DFT results

When monoclinic La2OS2 (P21/c) is calculated with r2SCAN (remark: without LO-TO splitting), the highest-frequency Γ mode without LO–TO splitting is 440 cm^-1.